1. A15 Ta3Au [Pm-3n], +1% uniaxial strain along [001], other dimensions held: MACE-MPA-0 (machine-learned potential) energy relative to the unstrained cell 1.490 meV/atom, uniaxial stress, positive in tension 2.738 GPa
2. Na2YSbTe4 [P2/m]: HLE17 (remark: doubtful) mean electron mass 0.25 m_e